{"formula": "monoclinic ordered Sn₀.₅Si₀.₅O₂", "sg": "#13", "xc": "rigid-ion Morse (force field)", "lowest optical-branch frequency at the BZ center (negative for an imaginary mode) [cm-1]": 119.8}
{"formula": "CaMg7O8", "sg": "P3m1", "xc": "DFT (r2SCAN)", "lowest optical-branch frequency at the BZ center (negative for an imaginary mode) [cm-1]": 130.1, "average high-frequency dielectric constant": 2.892, "static refractive index n(0) averaged over directions": 1.701, "birefringence Δn (ne − no)": 0.016}
{"formula": "cubic VMnAl₂", "sg": "#216", "case": "-3% strain along the [110] axis, no transverse cell relaxation", "xc": "DFT (r2SCAN)", "lowest optical-branch frequency at the BZ center (negative for an imaginary mode) [cm-1]": 226.8}
{"formula": "orthorhombic MnCo", "sg": "#51", "case": "under biaxial strain of +1% in the (001) plane", "xc": "HSEsol", "lowest optical-branch frequency at the BZ center (negative for an imaginary mode) [cm-1]": 164.2}